Computed values

| Formula | Symmetry | Theory | Modulus of rigidity [GPa] | Elastic modulus [GPa] |
|---|---|---|---|---|
| Li8MnO6 | R-3 | r²SCAN | 76 | 185 |